{"compound": "RhAu2Zn", "space_group": "P4/mmm", "method": "DFT-r2SCAN", "remark": "metallic, and in good metals electrons carry most of the heat", "B/G": 3.32, "longitudinal wave speed c_L [km s⁻¹]": 4.02, "transverse sound velocity [km s⁻¹]": 1.86, "Debye-averaged speed of sound [km s⁻¹]": 2.10, "Debye temperature [K]": 250, "κ_L,min [W/m·K]": 0.69}